Computed values

interstitial O near the interface of amorphous HfO2 on amorphous In3GaZn2O8, 5.1 Å into the amorphous HfO2 from interface 1, bonded to 3 Hf + 1 O at charge +2, bonded to 3 Hf at charge -2 by HSE06 (remark: one site in one model; one charge is only metastable; the glass itself may hold the carrier; the defect moves or rebonds away from this site; a charge may be bound only by the small cell; this method missed its lab check; includes rebonding) → vertical charge transition level above the VBM of amorphous In₃GaZn₂O₈ (charge +1 → 0) 1.15 eV, reorganisation energy released in charge state 0 after vertical charge transition from +1 1.51 eV, ΔQ (+1/0) 5.3 amu^½ Å